Calculated properties

Q: What does r2SCAN give for Sc₆AlN₇ (space group R3̄m)?
A: The lattice constant a is 3.141 Å and the lattice constant c is 53.73 Å.

Task: estimate the r2SCAN result for SnSi₃CGe₃ (space group R3m).
Answer: lattice constant a 3.831 Å and lattice constant c 37.63 Å

Q: What does r2SCAN give for Hf2IrAl3 (space group P63/mmc)?
A: The lattice constant a is 5.220 Å and the lattice constant c is 8.407 Å.

Q: What does r2SCAN give for nickel incorporated on the nitrogen sublattice in AgBC₄N₄ (silver tetracyanoborate) (space group P4̄3m) (1 out of 16)?
A: The lattice constant a is 5.695 Å, the mean distance from the doped site to its nearest neighbour is 1.632 Å and the change in volume per atom is -2.590 %.

Q: What does r2SCAN give for ZrAg4 (space group I4/m)?
A: The lattice constant a is 6.610 Å, the lattice constant c is 4.110 Å, the density is 9.667 g/cm³, the mean distance to the nearest neighbour is 2.922 Å and the shortest distance between two atoms is 2.919 Å.

Q: What does r2SCAN give for Hf substituting for Ta in Ti3TaIn2 (space group P4/mmm) (1 in 4)?
A: The lattice constant a is 3.323 Å, the lattice constant c is 10.17 Å, the mean distance from the doped site to its 8 nearest neighbours is 2.856 Å and the change in volume per atom is 1.023 %.

Task: estimate the r2SCAN result for V₆CrGa (space group Pm3̄).
Answer: lattice constant a 4.710 Å, density 6.791 g/cm³, mean distance to the nearest neighbour 2.365 Å and mean distance from V to its 14 nearest neighbours 2.737 Å

Task: estimate the r2SCAN result for Nb substituting for Ta in ZrTaIr2Si2 (space group P21/m) (1 in 4).
Answer: lattice constant a 6.487 Å, lattice constant b 3.874 Å, lattice constant c 7.325 Å, mean distance from the doped site to its 15 nearest neighbours 2.979 Å and change in volume per atom 0.134 %

Task: estimate the r²SCAN+D3(BJ) result for Hf₄SSe₆Te (space group P3m1).
Answer: lattice constant a 3.759 Å and lattice constant c 25.00 Å

Task: estimate the r2SCAN result for antimony incorporated on the arsenic sublattice (3-fold site) in Ca₂AuZn₂As₃ (space group P6₃/mmc) (1 out of 18).
Answer: lattice constant a 4.314 Å, lattice constant c 21.88 Å, mean distance from the doped site to its 3 nearest neighbours 2.592 Å and change in volume per atom 1.132 %

Task: estimate the r2SCAN result for Sr₂RuGa₃ (space group P6₃/mmc).
Answer: lattice constant a 5.837 Å and lattice constant c 8.782 Å

Task: estimate the r2SCAN result for Ag₄Al₅ (space group P1̄).
Answer: lattice constant a 4.965 Å, lattice constant b 4.987 Å, lattice constant c 7.324 Å, density 6.377 g/cm³, mean distance to the nearest neighbour 2.752 Å and shortest distance between two atoms 2.733 Å

Task: estimate the r2SCAN result for barium incorporated on the calcium sublattice (next to 1 Ca, 12 Pt and 3 Sr) in ordered Sr₀.₂₅Ca₀.₇₅Pt₂ (space group Cm) (1 out of 9).
Answer: lattice constant a 9.458 Å, lattice constant b 5.460 Å, lattice constant c 9.467 Å, mean distance from the doped site to its 16 nearest neighbours 3.302 Å and change in volume per atom 1.152 %

Q: What does r2SCAN give for CaAgZnSi₂ (space group I4̄m2)?
A: The lattice constant a is 4.188 Å and the lattice constant c is 10.50 Å.

Q: What does r2SCAN give for Ag substituting for Fe in Fe2P2O7 (space group C2/m) (1 in 6)?
A: The lattice constant a is 6.580 Å, the lattice constant b is 8.447 Å, the lattice constant c is 4.492 Å, the mean distance from the doped site to its 6 nearest neighbours is 2.484 Å and the change in volume per atom is 1.497 %.

Task: estimate the r2SCAN result for Si substituting for Al (site 2 of 2) in InGaAl2P4 (space group I-4) (1 in 10).
Answer: lattice constant a 5.572 Å, lattice constant c 11.09 Å, mean distance from the doped site to its 4 nearest neighbours 2.296 Å and change in volume per atom -0.546 %

Q: What does r2SCAN give for gallium incorporated on the mercury sublattice (site 4 of 4) in Hg₄Zn₂Se₃Te₃ (space group Pm) (1 out of 8)?
A: The lattice constant a is 7.601 Å, the lattice constant b is 4.374 Å, the lattice constant c is 10.76 Å, the mean distance from the doped site to its 4 nearest neighbours is 2.652 Å and the change in volume per atom is -0.645 %.

Task: estimate the r2SCAN result for Cu substituting for Au in Au12Ge (space group Im-3) (8.33% Cu).
Answer: lattice constant a 7.690 Å, mean distance from the doped site to its 11 nearest neighbours 2.820 Å and change in volume per atom -2.227 %

Q: What does r2SCAN give for Ga₃AlP₂As₂ (space group Fmm2)?
A: The lattice constant a is 7.865 Å, the lattice constant b is 7.866 Å and the lattice constant c is 11.13 Å.

Task: estimate the rev-vdW-DF2 result for Ge₂BiNbO₆ (space group P1).
Answer: lattice constant a 5.472 Å, lattice constant b 5.473 Å, lattice constant c 7.000 Å, density 5.566 g/cm³, mean distance to the nearest neighbour 2.031 Å and mean distance from Nb to its 6 nearest neighbours 2.013 Å

Task: estimate the r²SCAN+rVV10 result for Ni₅SnSe₂ (space group I4/mmm).
Answer: lattice constant a 3.659 Å, lattice constant c 18.10 Å, density 7.813 g/cm³, mean distance to the nearest neighbour 2.382 Å and mean spacing of the layers 9.048 Å

Q: What does HSE06 give for Al₂O₃ (aluminum oxide) (space group Pm)?
A: The lattice constant a is 7.198 Å, the lattice constant b is 3.044 Å and the lattice constant c is 7.585 Å.

Q: What does r2SCAN give for Zn substituting for Cd in Cd2MnSbO6 (space group C2/m) (1 in 8) (remark: not the ground state)?
A: The lattice constant a is 9.529 Å, the lattice constant b is 5.422 Å, the lattice constant c is 5.259 Å, the mean distance from the doped site to its 5 nearest neighbours is 2.136 Å and the change in volume per atom is -0.918 %.

Q: What does r2SCAN give for ZrFe10Si2 (space group C2/m)?
A: The lattice constant a is 9.515 Å, the lattice constant b is 8.307 Å and the lattice constant c is 4.742 Å.